Simulation summary

monoclinic ordered Ta$_{0.75}$Nb$_{1.25}$N$_3$ (Pm, No. 6) by HSE06 (remark: doubtful: it includes the strain energy of another functional's geometry) → mixing enthalpy with respect to Pnma Ta$_2$N$_3$ and Pnma Nb$_2$N$_3$ -5.061 meV per atom
Ta5Nb3N12 (Pm) by HISS (remark: doubtful: it includes the strain energy of another functional's geometry) → mixing enthalpy with respect to Pnma Ta$_2$N$_3$ and Pnma Nb$_2$N$_3$ -4.015 meV per atom